Calculated properties

Sr2Au2Zn3Si3 (C2, #5) by PET-OMat-S (machine-learned potential) -> formation energy -0.36 eV per atom
Y3SeS2F3 (R32, #155) by DFT (r2SCAN) -> formation energy -3.27 eV per atom
ZnAsP (I212121, #24) by r2SCAN+SOC -> volume 20.0 Å³ per atom
Zn5SeTe4 (R3m, #160) by DFT (PBEsol) -> hole mass (harmonic mean over directions) 0.191 m_e, shear modulus (Hill average) 24.70 GPa, Young's modulus (Hill average) 64.05 GPa, elastic constant C11 90.62 GPa, elastic constant C12 35.72 GPa
SrAgSi3 (I4mm, #107) by DFT (r2SCAN) (remark: without LO-TO splitting) -> highest zone-center phonon frequency 356 cm⁻¹
Rb2CdO2 (Ibam, #72) by DFT-LDA (remark: doubtful) -> hole mass (harmonic mean over directions) 2.345 m_e
PbHg2MgTe3S (P1, #1) by DFT (PBEsol) -> mean distance from S to its 4 nearest neighbours 2.620 Å
Li2BeSiTe4 (I-4, #82), external pressure of 4 GPa by SG4 -> mean electronic relative permittivity 7.566, long-wavelength refractive index (mean over directions) 2.751, birefringence (extraordinary less ordinary index) 0.068
InGa2 (R-3m) by r2SCAN+SOC -> formation energy 0.09 eV per atom
Hg2Mg3S4Se (R3m, #160) by PET-OMat-S (machine-learned potential) (remark: without LO-TO splitting) -> highest zone-center phonon frequency 354 cm⁻¹
Al2CO (P-4m2, #115), (001) plane strained biaxially by +2% by DFT (r2SCAN) (remark: without LO-TO splitting) -> highest zone-center phonon frequency 797 cm⁻¹
rock salt ZnO by GW (G0W0@HSE06) -> calculated band gap 3.01 eV [measured: ZnO (P63mc): band gap = 3.25 eV]
IrAsTe (Pca21) by DFT (r2SCAN) -> calculated smallest direct gap 1.521 eV
La4Sc (I4/m, #87) by DFT (PBEsol) -> bulk modulus 31 GPa
Ag2SiSe3 (P21/c), -3.6% uniaxial strain along [010] by PET-OMat-S (machine-learned potential) (remark: without LO-TO splitting) -> highest zone-center phonon frequency 442 cm⁻¹
SrZrO3 (Imma, #74) by AM05 -> calculated band gap 3.49 eV
In2Ga2AsSb3 (Pmm2), +2% biaxial strain in the (100) plane by SevenNet-0 (machine-learned potential) -> energy relative to the unstrained cell 4.669 meV/atom, mean in-plane stress, positive in tension 1.193 GPa
TiWGe4 (F222, #22) by DFT (r2SCAN) -> volume 15.5 Å³ per atom
Cd2Mg2STe3 (Pmm2, #25) by DFT (PBEsol) -> transverse speed of sound in a polycrystal 1.700 km/s, elastic Debye temperature 181.5 K
Li3AgCl4 (I-42m, #121) by MACE-MPA-0 (machine-learned potential) (remark: without LO-TO splitting) -> highest zone-center phonon frequency 335 cm⁻¹
zinc blende GaSb (F-43m, #216), sheared by +3.6% between the [001] and [110] axes by PBE0 -> calculated smallest direct gap 1.303 eV, energy relative to the unstrained cell 5.372 meV/atom, shear stress 1.679 GPa [measured: unstrained GaSb (sphalerite, F-43m): band gap = 0.72 eV (at Γ)]
KLaS2 (R-3m, #166) by hybrid DFT (HSE06) -> calculated smallest direct gap 3.825 eV
Sb4GaNAs4 (I-4, #82) by rev-vdW-DF2 (remark: without LO-TO splitting) -> highest zone-center phonon frequency 344 cm⁻¹
BaGeAs2O8 (C2/m, #12), (001) plane strained biaxially by -3% by hybrid DFT (HSE06) -> calculated band gap 5.25 eV